Computed values

According to r2SCAN, Nb_Si at a Lomer edge dislocation in Si (Fd-3m) (Burgers vector 1/2⟨110⟩, line along ⟨110⟩, glide plane (001), core structure: 5/7 ring, one defect per 15.4 Å of line) (remark: not checked against measurements; the crystal between the cell's cores is strongly sheared) has a Fermi level above the bulk VBM at which the defect in the bulk changes between charge states +1 and 0 of 0.21 eV and a Fermi level above the bulk VBM at which the defect in the bulk changes between charge states 0 and -1 of 0.39 eV.

At the r2SCAN level, substitutional Zn on the Ga site at the As-core undissociated 60° dislocation in AsGa (F-43m) (Burgers vector 1/2⟨110⟩, line along ⟨110⟩, glide plane (111), core structure: glide set, with a 5/7 ring and a single period, one defect per 16.0 Å of line) (remark: not checked against measurements; includes the potential of a charged line, which depends on the cell) shows a core-site defect level (+1/-1) above bulk Ev of 0.37 eV.

At the r2SCAN level, interstitial F at the Si core of the Lomer edge dislocation in SiC (F-43m) (Burgers vector 1/2⟨110⟩, line along ⟨110⟩, glide plane (001), core structure: 5/7 ring, one defect per 12.3 Å of line) (remark: not checked against measurements; the crystal between the cell's cores is strongly sheared) shows a core-site defect level (+1/0) above bulk Ev of 1.40 eV and a Fermi level above the bulk VBM at which the defect in the bulk changes between charge states +1 and -1 of 0.71 eV.

At the r2SCAN level, C substituting for P at the Ga core of a 30° Shockley partial in GaP (F-43m) (Burgers vector 1/6⟨112⟩, line along ⟨110⟩, glide plane (111), core structure: glide set, with its core atoms paired along the line, one defect per 15.4 Å of line) (remark: not checked against measurements; includes the potential of a charged line, which depends on the cell) shows a core-site defect level (+1/-1) above bulk Ev of 0.81 eV.